Calculated properties

| Compound | Space group | Case | Theory | Remark | Result | observed |
|---|---|---|---|---|---|---|
| ZrPtS2Se2 | Pm | two-dimensional crystal, number of layers: 4 | PBE0@PBE | doubtful | IP 6.0 eV | - |
| HfZrS4 | C2/m | sheet, 2 layers | r2SCAN+D3(BJ) | - | IP 6.7 eV | - |
| CrSiTe3 | R-3 | two-dimensional crystal, number of layers: 3 | HSE06 hybrid DFT | doubtful: the step to a band edge, which was taken from another method's bands, may not hold here | electron affinity (EA) 4.5 eV | - |
| beta-GaSe | - | two-dimensional crystal, number of layers: 2 | DFT-LDA | - | electron affinity (EA) 4.2 eV | GaSe (phase not stated): electron affinity = 3.35 eV |
| CaSnO3 | R-3 | - | DFT (PBEsol) | - | E_form -2.4 eV/atom | - |
| TiGeSi2N4O2 | P1 | - | MACE-MPA-0+D3(BJ) (machine-learned potential) | - | E_form -1.5 eV/atom | - |
| CoPdNi | I4mm | - | PET-OMat-S (machine-learned potential) | - | min. optical phonon freq. at Γ (imag. as negative) 136.7 cm-1 | - |
| TiCr2Mo3N6 | P-31m | - | DFT (PBEsol) | - | magnetization M 0.2 μB per atom | - |